Computed values

Q: What does r²SCAN+rVV10//rev-vdW-DF2 give for the elementary step SiH₂CH₂CHCH₂* → CH₂CHCH₂* + SiH₂* over (Ni,Si)-terminated NiSi(010) indexed with b < a < c (remark: the same calculation in rev-vdW-DF2 missed its lab check)?
A: The energy barrier for the surface reaction from the adsorbed initial state is 1.00 eV.

Q: What does r²SCAN+rVV10//rev-vdW-DF2 give for the reaction SiOC(CH3)(CHC(CH3)(O))* → acac* + Si* on Ir(100) (acac: acetylacetonate) (remark: the same calculation in rev-vdW-DF2 missed its lab check; the barrier may be too low, as DFT didn't follow the whole path)?
A: The energy barrier for the surface reaction from the adsorbed initial state is 0.57 eV.

Task: estimate the RPBE//rev-vdW-DF2 result for hydrogen loss from adsorbed CH₃CH₂OH (CH₃CH₂OH* → CH₂CH₂OH* + H*) on the Rh(111) slab carrying 1.9 preadsorbed C5H4Me groups per nm² (surface cell area 1.57 nm²) (remark: the reactant is unbound in this method, so this means little).
Answer: energy barrier for the surface reaction from the adsorbed initial state 1.06 eV

Task: estimate the r²SCAN+rVV10//rev-vdW-DF2 result for the surface reaction CH₃N(C)CHCO_ads → CH₃N(C)CH_ads + CO_ads over Co(0001) (remark: the same calculation in rev-vdW-DF2 missed its lab check).
Answer: energy barrier for the surface reaction from the adsorbed initial state 0.89 eV

Q: What does r²SCAN+rVV10//rev-vdW-DF2 give for CH₃CH₂CH₂CH₂* dissociation to CH₃CH₂CH₂CH* and H* on C54-phase TiSi₂(131) with mixed Si/Ti termination (indexed with a < b < c) (remark: the same calculation in rev-vdW-DF2 missed its lab check)?
A: The energy barrier for the surface reaction from the adsorbed initial state is 0.86 eV.

Q: What does optB88-vdW//rev-vdW-DF2 give for the reaction N2H4* → 2 NH2* on Mo(110) precovered with 1.1 PhMe per nm² (surface cell area 1.75 nm²) (remark: the same calculation in rev-vdW-DF2 missed its lab check on clean surfaces' barriers)?
A: The energy barrier for the surface reaction from the adsorbed initial state is 0.23 eV and the Ea,rev (from separately adsorbed products) is 2.99 eV.

Task: estimate the r²SCAN+rVV10//rev-vdW-DF2 result for Si₂Cl₆(ads) → 2 SiCl₃(ads) on CoSi₂(111) (Si-terminated) with a preadsorbed Co coverage of 5.4 nm⁻² (surface cell area 1.12 nm²) (remark: the same calculation in rev-vdW-DF2 missed its lab check on clean surfaces' barriers; may include the slab's own magnetism; the path may rise further; only an estimate, as no saddle converged).
Answer: energy barrier for the surface reaction from the adsorbed initial state 0.08 eV and ETS − E(gas-phase reactant) -1.02 eV

Task: estimate the rev-vdW-DF2 result for CH₃CH₂OH* → CH₃CH₂O* + H* on Ru(0001) with 1.9 nm⁻² of preadsorbed 1,3-cyclohexadiene (1.59 nm² cell, chd: 1,3-cyclohexadiene) (remark: this method missed its lab check on clean surfaces' barriers).
Answer: energy barrier for the surface reaction from the adsorbed initial state 0.55 eV and Ea,rev (from separately adsorbed products) 1.24 eV

Task: estimate the optB88-vdW//rev-vdW-DF2 result for CH₂CCHCCH₂* → CH₂CCHCCH* + H* on η2-CuAl(001) (Al/Cu-terminated, axis convention b < c < a) (remark: the same calculation in rev-vdW-DF2 missed its lab check).
Answer: energy barrier for the surface reaction from the adsorbed initial state 1.43 eV

Task: estimate the optB88-vdW//rev-vdW-DF2 result for dissociation of adsorbed AlH(CH₃)₂ into Al(CH₃)₂* and H* on the Al/Ni-terminated (110) surface of NiAl at a Cp precoverage of 3.7 nm⁻² (surface cell area 1.64 nm²) (remark: the same calculation in rev-vdW-DF2 missed its lab check on clean surfaces' barriers; the layer rearranges into a higher form than its reference, and a lower one may exist).
Answer: energy barrier for the surface reaction from the adsorbed initial state 0.32 eV

Q: What does optB88-vdW//rev-vdW-DF2 give for Ni(CH₂CHCH₂)₂(ads) → Ni(CH₂CHCH₂)(CH₂CCH₂)(ads) + H(ads) on Si-terminated NiSi₂(111), CH₂CHCH₂-precovered at 5.2 nm⁻² (surface cell area 1.15 nm²) (remark: the same calculation in rev-vdW-DF2 missed its lab check on clean surfaces' barriers; the surface itself rearranges; it may split as it lands; the layer has a lower arrangement that the search missed; the search may have missed a lower arrangement of the layer)?
A: The energy barrier for the surface reaction from the adsorbed initial state is 2.72 eV.

Task: estimate the RPBE//rev-vdW-DF2 result for the dissociation of adsorbed cyclo[CH₂CH₂CHCHCH] into adsorbed cyclopentadiene and H on the Al-terminated (101̄1) surface of Ni₂Al₃.
Answer: energy barrier for the surface reaction from the adsorbed initial state 1.18 eV

Q: What does optB88-vdW//rev-vdW-DF2 give for the reaction Al(CH3CH(CH2)CH3)2(CH3O)* → Al(CH3CH(CH2)CH3)2* + CH3O* on Al-terminated D023-ZrAl3(110) (remark: the same calculation in rev-vdW-DF2 missed its lab check)?
A: The energy barrier for the surface reaction from the adsorbed initial state is 0.74 eV and the ETS − E(gas-phase reactant) is -1.52 eV.

Task: estimate the RPBE//rev-vdW-DF2 result for RuH₂(PF₃)₄* → RuH(PF₃)₄* + H* on Al/Ru-terminated RuAl(110) (remark: a pose with a barely broken bond is lower; an earlier saddle may be higher; further bonds break past the saddle; the reactant is unbound in this method, so this means little).
Answer: energy barrier for the surface reaction from the adsorbed initial state 0.15 eV

Q: What does RPBE//rev-vdW-DF2 give for the reaction Co(iPr-dad)2* → Co(iPr-dad)* + iPr-dad* on Co/Si-terminated CoSi(100) precovered with 20.5 Co per nm² (1.56 nm² cell, iPr-dad: 1,4-diisopropyl-1,4-diazabutadiene) (remark: may include the slab's own magnetism; the barrier may be far too high, as the path may not begin at the reactant's lowest pose; the surface itself rearranges; DFT didn't follow the whole path)?
A: The energy barrier for the surface reaction from the adsorbed initial state is 2.45 eV.

Task: estimate the optB88-vdW//rev-vdW-DF2 result for TiCl₂* → TiCl* + Cl* on Si/Ti-terminated Ti₅Si₃(0001) (remark: the same calculation in rev-vdW-DF2 missed its lab check; the program warned about an electronic state).
Answer: energy barrier for the surface reaction from the adsorbed initial state 0.33 eV